First-principles data

transition-state theory on r²SCAN+rVV10 predicts that the reaction MoO2Br* + H2 → MoHO2* + HBr on β-Si3N4(0001) with 6.0 OH and 6.0 NH per nm², carrying the product of O-H* + MoO2Br2 → O-MoO2Br* + HBr (surface cell area 1.50 nm², p = 10 Pa) (remark: not checked against measurements; the reference surface relaxed to a lower form; the slab has a lower form) has an Arrhenius activation energy for reaction from the adsorbed state (250 °C) of 1.32 eV, a log10 A (s⁻¹), reaction from the adsorbed state, 250 °C of 10.1, a decadic logarithm of the rate coefficient in s⁻¹ for reaction out of the adsorbed state at 250 °C of -2.6, a log10 of the reverse rate constant in s⁻¹ at 250 °C of 10.5, a −k_B d ln k_des/d(1/T) of the gaseous product at 250 °C of 0.26 eV and a log10 of the frequency factor for desorption of the gaseous product in s⁻¹ at 250 °C of 14.6.
transition-state theory on r²SCAN+rVV10 gives the reaction O-H* + Ru(dmpd)2 → O-Ru(dmpd)* + Hdmpd (Ru(dmpd)2 = bis(2,4-dimethylpentadienyl)ruthenium) on amorphous SiO2 with 4.1 OH per nm² (1.45 nm² cell, gas at 10 Pa) (remark: this method missed its lab check on sticking probabilities; a higher saddle may lie on the way; a lower path may exist; one patch of a glass that a learned potential made; the saddle may be that of another motion; the slab has a lower form) an Arrhenius activation energy for reaction from the adsorbed state (250 °C) of 1.37 eV, a log10 A (s⁻¹), reaction from the adsorbed state, 250 °C of 12.5, a decadic logarithm of the rate coefficient in s⁻¹ for reaction out of the adsorbed state at 250 °C of -0.7, a log10 of the reverse rate constant in s⁻¹ at 250 °C of 4.5 and a base-10 logarithm of the reactive sticking coefficient, 250 °C of -7.8.
transition-state theory on optB88-vdW//r²SCAN+rVV10 predicts that the reaction O-H* + Hf(NMe2)4 → O-Hf(NMe2)3* + HNMe2 (Hf(NMe2)4 = tetrakis(dimethylamido)hafnium) at a full inhibitor layer of (dimethylamino)trimethylsilane (bound by SiMe3(NMe2) + H* → SiC3H9* + C2H7N; 2.7 per nm²), less one molecule per cell, on amorphous Al2O3 with 7.2 OH per 100 Å² of surface (surface cell area 1.11 nm², p = 10 Pa) (remark: not checked against measurements; one patch of a glass that a learned potential made; the slab has a lower form; with estimated vibrations) has an Arrhenius activation energy for reaction from the adsorbed state (250 °C) of 0.38 eV, a decadic logarithm of the rate coefficient in s⁻¹ for reaction out of the adsorbed state at 250 °C of 5.0, a log10 of the reverse rate constant in s⁻¹ at 250 °C of 6.2 and a base-10 logarithm of the reactive sticking coefficient, 250 °C of -1.9.
transition-state theory on optB88-vdW//r²SCAN+rVV10 predicts that the reaction MoCp2H2 → MoH(C5H5)2* + H* (MoCp2H2 = bis(cyclopentadienyl)dihydridomolybdenum) at a full inhibitor layer of (dimethylamino)trimethylsilane (bound by SiMe3(NMe2) → SiC5H14N* + ½ H2; 2.0 per nm²), less one molecule per cell, on clean W(110) surface (surface cell area 1.48 nm², p = 10 Pa) (remark: not checked against measurements; from a constrained structure, not a true saddle; with estimated vibrations) has an Arrhenius activation energy for reaction from the adsorbed state (250 °C) of 0.34 eV, a decadic logarithm of the rate coefficient in s⁻¹ for reaction out of the adsorbed state at 250 °C of 9.8 and a base-10 logarithm of the reactive sticking coefficient, 250 °C of 0.0.
transition-state theory on rev-vdW-DF2//r²SCAN+rVV10 gives the reaction HfCp(NMe2)3 → C11H22HfN3* + H* (by C-H scission; HfCp(NMe2)3 = (cyclopentadienyl)tris(dimethylamido)hafnium) at a full inhibitor layer of trimethylamine (bound by NMe3 → C3H8N* + ½ H2; 3.2 per nm²), less one molecule per cell, on clean Ru(0001) surface (surface cell area 1.57 nm², p = 10 Pa) (remark: not checked against measurements; with estimated vibrations) an Arrhenius activation energy for reaction from the adsorbed state (250 °C) of 0.35 eV, a decadic logarithm of the rate coefficient in s⁻¹ for reaction out of the adsorbed state at 250 °C of 5.0, a log10 of the reverse rate constant in s⁻¹ at 250 °C of 7.6 and a base-10 logarithm of the reactive sticking coefficient, 250 °C of -6.7.